Calculations on Zr2RuCu [P4/mmm] with r2SCAN yield a real permittivity ε′ at 633 nm of -0.40 and an imaginary permittivity ε″ at 633 nm of 22.